Calculated properties

beryllium chloride (I-42d, tetragonal)
functional: r²SCAN+rVV10
magnetic moment per atom: 0.0 μ_B/atom

NaCaSnTaN4 (R3m)
functional: r²SCAN+rVV10
ΔHf: -0.8 eV atom⁻¹

TiVMoB6 (P6mm, hexagonal)
functional: r²SCAN
volume: 8 Å³/atom

CuCoO2 (P42/mmc, tetragonal)
functional: r²SCAN+U
highest magnetic moment on any atom: 2.43 Bohr magnetons
magnetization: 0.00 T
energy by which FM order is favored over the best competing order: -36 meV per magnetic atom

NaLi2Zr3Se4S2 (Fddd, orthorhombic), (120) facet
functional: r²SCAN
surface formation energy: 0.5 J m⁻²

Sr2LuS3 (P-3m1)
functional: r²SCAN
smallest principal plasma frequency ħω_p: 1.70 eV
middle principal plasma frequency normalised by the highest: 1
integrated solar absorptance A_sol of an optically flat surface: 59 %
visible light transmission (VLT) at 10 nm film thickness: 93 %
−ε′/ε″ (633 nm): 0.00
optical reflectance for 633 nm light: 15 %

AlSiP (P3m1, trigonal)
functional: r²SCAN+rVV10
magnetic moment per atom: 0.0 μ_B/atom

AgSi2As3 (Cmc21, orthorhombic)
functional: HSEsol, of the electrons alone, at long wavelengths
double refraction: 0.200
optical refractive index: 3.540

ScMn2 (Cmcm)
functional: r²SCAN
theoretical density: 4.95 g/cm³
energy relative to competing phases: 7 meV per atom
cohesive energy of the solid: 3.62 eV atom⁻¹
total density of states (TDOS) at EF: 0.60 per eV per atom

Sc2GaS4 (C2/m, monoclinic)
functional: a learned potential, Reuss's bound at 300 K, on a structure that the potential relaxed and DFT didn't
MLIP-predicted bulk modulus (Reuss average) at 300 K: 40.0 GPa

CuAu-ordered copper aluminium diselenide
functional: r²SCAN+rVV10
theoretical density: 4.84 g/cm³
energy relative to competing phases: 12 meV per atom
cohesive energy of the solid: 4.04 eV atom⁻¹
lab value: CuAlSe2 (chalcopyrite, I-42d): density 4.7 g/cm³

Nd14Bi6O15 (Amm2, orthorhombic)
functional: r²SCAN+rVV10
remark: 4f levels left out
theoretical band-gap energy: 0.0 eV

KNa3InGa3BiSb15 (Pm, monoclinic)
functional: r²SCAN+rVV10
volume: 31 Å³/atom

gallia (Cmc21, orthorhombic)
functional: r²SCAN
bulk modulus: 60 GPa
lab value: Ga2O3 (β, C2/m): bulk modulus 185 GPa (Voigt average from measured single-crystal stiffnesses)

LiNiSi (Pnma, orthorhombic)
functional: r²SCAN, from the optical spectrum
Drude plasma frequency: 4.79 eV

V6NiZn (Pm-3, cubic)
functional: r²SCAN
remark: the magnetic order is undecided
highest magnetic moment on any atom: 0.65 Bohr magnetons
magnetization: 0.00 T
absolute spin polarisation at the Fermi level: 0.00 %
energy by which FM order is favored over the best competing order: -1 meV per magnetic atom